Calculated properties

Formula  Space group  Method  Volume per atom [A^3/atom]
La5Fe2  C2/c, monoclinic  r2SCAN meta-GGA  29.6